First-principles data

Task: estimate the PBE0-D3(BJ) result for the gas-phase reaction Fe(dmae)3 → Fe(dmae)2 + dmae (dmae: 2-dimethylaminoethoxo).
Answer: r(Fe-O), leaving ligand, reactant geometry 1.836 Å, r(Fe-N), leaving ligand, reactant geometry 3.837 Å, total Wiberg-Mayer bond index to the leaving ligand 0.61, relaxed stretching force constant of the bond being broken 276 N/m, Bader charge of the leaving ligand in the reactant -0.64 e and vertical electronic dissociation energy (unrelaxed fragments) 339 kJ mol⁻¹

Task: estimate the PBE0-D3(BJ) result for the gas-phase reaction Fe(OAc)2 → Fe(OAc) + OAc.
Answer: r(Fe-O), leaving ligand, reactant geometry 2.051 Å, total Wiberg-Mayer bond index to the leaving ligand 0.55, Bader charge of the leaving ligand in the reactant -0.72 e and vertical electronic dissociation energy (unrelaxed fragments) 474 kJ mol⁻¹